First-principles data

We ran DFT-PBEsol on BaNb₂O₆ [C2/m, #12] and found that its isotropic shear modulus μ (Hill approximation) is 40.58 GPa, its VRH Young's modulus is 105.6 GPa, its Hill-averaged Poisson ratio is 0.301, its isotropic aggregate V_P is 5.336 km/s and its polycrystalline shear wave velocity is 2.845 km/s.
We ran MACE-MPA-0 (machine-learned potential) on ScPtPd₂ [P4/mmm, #123] and found that its isotropic shear modulus μ (Hill approximation) is 65.94 GPa, its VRH Young's modulus is 173.2 GPa, its elastic stiffness constant C11 is 213.7 GPa, its elastic stiffness constant C12 is 120.7 GPa, its elastic stiffness constant C13 is 124.3 GPa and its elastic stiffness constant C33 is 223.8 GPa.
When AgHg₂AlS₄ [I4̄2m, #121] is calculated with PET-OMat-S+D3(BJ) (machine-learned potential), the isotropic shear modulus μ (Hill approximation) is 16.18 GPa, the VRH Young's modulus is 44.66 GPa, the elastic stiffness constant C11 is 77.27 GPa, the elastic stiffness constant C12 is 57.73 GPa, the elastic stiffness constant C13 is 55.37 GPa and the elastic stiffness constant C33 is 70.18 GPa.
We ran MACE-MPA-0 (machine-learned potential) on HfZr₃Ge₂N₂ [P3m1, #156] and found that its isotropic shear modulus μ (Hill approximation) is 70.30 GPa, its VRH Young's modulus is 184.3 GPa, its elastic stiffness constant C11 is 243.8 GPa, its elastic stiffness constant C12 is 120.5 GPa, its elastic stiffness constant C13 is 129.2 GPa and its elastic stiffness constant C33 is 216.1 GPa.
When MgMoIr₂ [P4/mmm, #123] is calculated with PET-OMAD-S (machine-learned potential), the isotropic shear modulus μ (Hill approximation) is 126.2 GPa, the VRH Young's modulus is 314.0 GPa, the elastic stiffness constant C11 is 415.4 GPa, the elastic stiffness constant C12 is 101.2 GPa, the elastic stiffness constant C13 is 136.9 GPa and the elastic stiffness constant C33 is 281.2 GPa.
When P₂Se₃ [P3̄m1, #164] is calculated with DFT (LDA), the isotropic shear modulus μ (Hill approximation) is 27.03 GPa, the VRH Young's modulus is 68.52 GPa, the elastic stiffness constant C11 is 136.7 GPa, the elastic stiffness constant C12 is 35.06 GPa, the elastic stiffness constant C13 is 20.77 GPa and the elastic stiffness constant C33 is 58.01 GPa.
We ran DFT (LDA) on K3Cu3Sb2 [R-3m] and found that its isotropic shear modulus μ (Hill approximation) is 13.03 GPa, its VRH Young's modulus is 33.71 GPa, its elastic stiffness constant C11 is 45.38 GPa, its elastic stiffness constant C12 is 18.68 GPa and its elastic stiffness constant C13 is 16.86 GPa.
We ran DFT-PBEsol on Ac₄SeS₃Cl₄ [P4̄3m, #215] and found that its isotropic shear modulus μ (Hill approximation) is 22.47 GPa, its VRH Young's modulus is 59.83 GPa, its highest zone-center phonon frequency of the computed cell is 247.8 cm⁻¹, its AcSCl–AcSeCl mixing energy (F4̄3m endmembers as reference) is 2.351 meV per atom, its Hill-averaged Poisson ratio is 0.331 and its isotropic aggregate V_P is 3.876 km/s.
We ran MACE-MPA-0 (machine-learned potential) on Hf3ZrMo6Cr2 [R3m] and found that its isotropic shear modulus μ (Hill approximation) is 65.73 GPa, its VRH Young's modulus is 175.8 GPa, its highest zone-center phonon frequency of the computed cell is 235.0 cm⁻¹, its Hf₂Mo₃Cr–Zr₂Mo₃Cr mixing energy (R3̄m endmembers as reference) is 0.605 meV per atom, its Hill-averaged Poisson ratio is 0.337 and its isotropic aggregate V_P is 5.056 km/s.
We ran DFT-HSE06 on NiTa [P4/nmm] and found that its isotropic shear modulus μ (Hill approximation) is 96.73 GPa, its VRH Young's modulus is 254.5 GPa, its elastic stiffness constant C11 is 318.1 GPa, its elastic stiffness constant C12 is 194.2 GPa, its elastic stiffness constant C13 is 174.1 GPa and its elastic stiffness constant C33 is 347.5 GPa.
When ZrNb₃Al₂C₂ [P3m1, #156] is calculated with PET-OMAD-S (machine-learned potential), the isotropic shear modulus μ (Hill approximation) is 100.8 GPa, the VRH Young's modulus is 246.6 GPa, the elastic stiffness constant C11 is 266.4 GPa, the elastic stiffness constant C12 is 76.31 GPa, the elastic stiffness constant C13 is 95.50 GPa and the elastic stiffness constant C33 is 271.4 GPa.
When Tl₂Ga₂AlAs₅ [I4̄m2, #119] is calculated with DFT-PBEsol, the isotropic shear modulus μ (Hill approximation) is 30.47 GPa, the VRH Young's modulus is 77.96 GPa, the elastic stiffness constant C11 is 105.9 GPa, the elastic stiffness constant C12 is 26.49 GPa, the elastic stiffness constant C13 is 44.89 GPa and the elastic stiffness constant C33 is 85.73 GPa.
When Ba₂Al₂Se₅ [P3̄m1, #164] is calculated with optB88-vdW, the isotropic shear modulus μ (Hill approximation) is 7.73 GPa, the VRH Young's modulus is 21.79 GPa, the elastic stiffness constant C11 is 38.83 GPa, the elastic stiffness constant C12 is 37.64 GPa and the elastic stiffness constant C13 is 34.57 GPa.
We ran MACE-MPA-0 (machine-learned potential) on Mg₃Zn₄O₇ [R3m, #160] and found that its isotropic shear modulus μ (Hill approximation) is 44.96 GPa, its VRH Young's modulus is 120.3 GPa, its elastic stiffness constant C11 is 203.1 GPa, its elastic stiffness constant C12 is 92.92 GPa, its elastic stiffness constant C13 is 76.42 GPa and its elastic stiffness constant C33 is 215.8 GPa.
We ran PET-OMat-S (machine-learned potential) on Sc₄BiSb₃S₄ [I4mm, #107] and found that its isotropic shear modulus μ (Hill approximation) is 35.13 GPa, its VRH Young's modulus is 87.71 GPa, its elastic stiffness constant C11 is 139.5 GPa, its elastic stiffness constant C12 is 26.48 GPa, its elastic stiffness constant C13 is 24.48 GPa and its elastic stiffness constant C33 is 99.74 GPa.
We ran EAM (force field) on TiFe3CoAu [R3m] and found that its isotropic shear modulus μ (Hill approximation) is 74.21 GPa, its VRH Young's modulus is 196.6 GPa, its highest zone-center phonon frequency of the computed cell is 423.2 cm⁻¹, its TiCo₄Au–TiFe₄Au mixing energy (F4̄3m endmembers as reference) is -5.287 meV per atom, its Hill-averaged Poisson ratio is 0.325 and its isotropic aggregate V_P is 5.384 km/s.